| Compound | Case | Method | Remark | Result |
|---|---|---|---|---|
| N diffusion along the Σ11 (113)[1-10] symmetric tilt grain boundary in fcc Ir | - | DFT-PBEsol | the same calculation in r2SCAN missed its lab check | barrier to interstitial diffusion of N along [1-10] 1.04 eV; barrier to interstitial diffusion of N along [33-2] 1.54 eV |
| N diffusion along the Mo(110)/Ta-terminated WC-type TaN(0001) coincidence interface | surface cell ratio 15:14, misorientation 0.4°, ε1 = 1.4% and ε2 = -0.7% in TaN | DFT-PBEsol | the same calculation in r2SCAN missed its lab check; an idealized interface | barrier to interstitial diffusion of N along [-111] 2.47 eV; barrier to interstitial diffusion of N along [1-12] 2.47 eV |